Calculated properties

With DD-PBE0, we obtain for PbMg₂ZnTe₄ (#25) (keeping the HgMg₂ZnTe₄ lattice) a theoretical direct band gap of 1.991 eV.
Calculations on ordered Mg₀.₂₅Cd₀.₇₅Se (#115) with hybrid DFT (HSE06) yield an atomic volume of 28.4 A^3/atom.
In experiments on unstrained TiAu (TiCu type (B11), P4/nmm), a = 3.33 Å (room-temperature phase). Calculations on B11 TiAu (#129) (-1.5% (110) biaxial strain) with DFT (r2SCAN) yield a lattice parameter a of 3.319 Å, a length of lattice vector c of 5.999 Å, a mass density of 12.31 g/cm^3, a mean NN distance of 2.683 Å, a distance from titanium to the closest atom in its first coordination shell of 2.683 Å and a maximum first-shell bond length around titanium of 3.319 Å.
With LDA (VWN), we obtain for ReB₂ (rhenium diboride) (#194) a density of states within about 0.4 eV of the Fermi energy of 0.369 states/eV per atom.
With MACE-MPA-0+D3(BJ) (machine-learned potential), we obtain for stannite-type CZTS (+2.25% strain along [110], no Poisson relaxation) an energy difference ΔE with respect to the unstrained lattice of 3.771 meV per atom and a σ_uniaxial (tensile > 0) of 2.681 GPa.
Calculations on Sr₂AuP (#160) (keeping the Ba₂AuP lattice) with N12 yield an isotropic shear modulus μ (Hill approximation) of 8.56 GPa, a Young's modulus (Voigt–Reuss–Hill average) of 21.54 GPa, an elastic constant C11 of 40.17 GPa, an elastic constant C12 of 9.96 GPa and an elastic constant C13 of 2.47 GPa.
Calculations on Li₂BaSiO₄ (lithium barium orthosilicate) (#121) with HLE16 (remark: doubtful) yield a hole effective mass m_h* harmonically averaged over directions of 1.611 m_0.
Calculations on Mn₂Mo₃Pt₂Ni₃ (#123) with v2-sregTM yield a density of states within about 0.2 eV of the Fermi energy of 0.770 states/eV per atom, a spin polarisation near the Fermi level of -6.00 % and a largest on-site spin moment of 3.467 μB.
With WC, we obtain for In₂Al₄N₅Sb (#156) a theoretical band gap of 0.00 eV.
Calculations on CaLaFe₄Ge₄ (#123) (keeping the CaLaRu₄Ge₄ lattice) with DFT-PBEsol yield a mean NN distance of 2.546 Å and an average of the 4 shortest interatomic distances from the Fe site of 2.364 Å.
Calculations on SrRu₂GeAs (#8) with DFT (r2SCAN) yield a density of states within about 0.4 eV of the Fermi energy of 0.451 states/eV per atom and a ΔE vs. I4mm order of 3.216 meV per atom.
With LAK, we obtain for CuGe₄Se₃Te₂ (#107) a density of states within about 0.2 eV of the Fermi energy of 0.357 states/eV per atom.
Calculations on KHSO₃ (#2) (keeping the KHSeO₃ lattice) with hybrid DFT (HSE06) yield a theoretical direct band gap of 6.527 eV.
With DFT (r2SCAN), we obtain for Na₂ScBiSe₂S₂ (#10) (remark: doubtful) an effective mass of electrons of 0.80 m_0.
With hybrid DFT (HSE06), we obtain for SrAg₂F₈ (#97) a theoretical direct band gap of 3.898 eV and a median ħω of optical transitions of 6.579 eV.
With hybrid DFT (HSE06), we obtain for LaCo₄B (#191) (spin polarisation off) a density of states within about 0.4 eV of the Fermi energy of 0.592 states/eV per atom.
With hybrid DFT (HSE06), we obtain for MgZnPb (P63/mmc) (remark: without LO-TO splitting) a highest Γ-point phonon frequency of 230 cm^-1.
With DFT-PBEsol, we obtain for Mg₃CuN (#221) an atomic volume of 14.8 A^3/atom.
Calculations on K₂Li₂HfS₄ (#12) (+1.12% shear, axes [010] and [001]) with DFT-PBEsol yield an energy difference ΔE with respect to the unstrained lattice of 0.126 meV per atom and a shearing stress (τ) of 0.174 GPa.
With PET-OMat-S (machine-learned potential), we obtain for CoCrRhSe₄ (#8) a lowest optical phonon frequency at Γ (imaginary shown as negative) of 70.30 cm^-1.
With RS-DDH, we obtain for AlWN₃ (#26) a theoretical direct band gap of 2.635 eV and a median ħω of optical transitions of 6.203 eV.
As measured, unstrained TaNO (P21/c) has a band gap of 2.4 eV (powder, metal-loaded photocatalyst). With DFT (r2SCAN), we obtain for beta-TaNO (#14) (+0.75% shear, axes [001] and [010]) a theoretical band gap of 2.35 eV.
Calculations on ScIn₃C₃ (#194) with DFT-PBEsol yield a lattice parameter a of 3.642 Å, a length of lattice vector c of 18.47 Å, a mass density of 6.659 g/cm^3 and a mean NN distance of 2.265 Å.
With DFT-PBEsol, we obtain for VAu₆Zn (#123) a mass density of 16.20 g/cm^3, a mean NN distance of 2.858 Å, a lattice parameter a of 4.073 Å, a length of lattice vector c of 8.024 Å and an average of the 12 shortest interatomic distances from the Zn site of 2.865 Å.
With DFT (LDA), we obtain for NpFe₂Si₂ (#139) (+3% (001) biaxial strain) a net magnetic moment μ of 0.54 μB/atom.
Calculations on MgGa₂SnO₆ (#146) with DFT (r2SCAN) yield an atomic volume of 10.4 A^3/atom.
Calculations on CsAgAu₂Se₂ (#12) (+1.6% (001) biaxial strain) with DFT (r2SCAN) yield a theoretical direct band gap of 2.120 eV.
Calculations on PbMgSn₂SeS₃ (#8) with MGGAC yield a hole effective mass m_h* harmonically averaged over directions of 0.218 m_0.
With WC, we obtain for SrAu2 (P6/mmm) a density of states within about 0.2 eV of the Fermi energy of 0.315 states/eV per atom and a ⟨v_F⟩ of 8.030 10⁵ m/s.
Calculations on BaLaMn₂S₅ (#123) with DFT-PBEsol yield a theoretical band gap of 0.00 eV.
With HSE06+D3(BJ), we obtain for C₁₈H₁₄N₂S₄ (#14) (-0.5% (100) biaxial strain) a theoretical band gap of 2.97 eV.
Calculations on body-centered cubic silver orthophosphate with sX-LDA yield a theoretical band gap of 1.85 eV.